- CoPtSn8 in C222: N12 formation enthalpy -0.31 eV per atom
- Sc2AsSb in P4/mmm: optB86b-vdW (remark: doubtful: it includes the strain energy of another functional's geometry) formation enthalpy -1.14 eV per atom
- (010) VNbO4 surface in Pbcn, 17.2-Å-thick slab: r²SCAN average distance from each atom to its closest neighbor 1.922 Å, z_max − z_min of the slab's atomic positions 16.13 Å, shortest interatomic distance 1.827 Å
- L12 TaCo3 in Pm-3m, Ca_{Ta} center, sublattice concentration 1/8: r²SCAN cell length a 3.617 Å, average distance from the dopant site to its 12 nearest neighbors 2.628 Å, change in average atomic volume 1.375 %
- (100) ordered Hf0.5Ti0.5C surface in Pmmn, 9.5-Å-thick slab: PET-OMAD-S (machine-learned potential) specific surface energy 3.66 J m-2
- nickel oxide in Fm-3m, Sb_{Ni} center, sublattice concentration 1/16: r²SCAN (remark: not the ground state) cell length a 4.245 Å, average distance from the dopant site to its 6 nearest neighbors 2.230 Å, change in average atomic volume 4.093 %
- Sc4Ag2CuAl in R-3m, Zn_{Ag} center, sublattice concentration 1/8: HSE06 electronic DOS in a window of about ±0.4 eV centered on the Fermi energy 0.543 states/eV per atom
- InGa5AlSb7 in Cm, Ge_{Sb} center (site 4 of 7), sublattice concentration 1/21: PBEsol energy of substitution 0.41 eV
- TlHSnF6 in P1, Va_{F}⁰ center (site 6 of 6), calculated in a cell of 36 atoms: optPBE-vdW net spin magnetisation per cell 1.002 μ_B, largest local spin magnetic moment μ_spin 0.386 μ_B
- potassium trifluorostannate(II) in R-3, (10-11)-oriented surface, 21.4-Å-thick slab: r²SCAN CBM depth below vacuum 1.09 eV
- La2GeS5 in Pbam, (100) surface, 3.9 Å film: HSE06 theoretical energy gap 1.48 eV
- (110) AuCu4 surface in I4/m, 12.4-Å-thick slab: r2SCAN+SOC work function 4.31 eV
- Sr4Mg2In6Al7Cd in Amm2, pair in the middle configuration: HSE06 (remark: doubtful: it includes the strain energy of another functional's geometry) defect–defect interaction energy (negative if attractive) 0.127 eV
- NbV3As4Te4 in C2: PET-OMat-S (machine-learned potential) bulk elastic modulus 84 GPa
- (11-20) K2Na2HgAs2 surface in R-3m, 8.0-Å-thick slab: r2SCAN+D3(BJ)-ATM specific surface energy 0.37 J m-2
- (10-10) Hf6VAs2 surface in P-62m, 12.7-Å-thick slab: r2SCAN+SOC electronic DOS in a window of about ±0.2 eV centered on the Fermi energy 0.826 states/eV per atom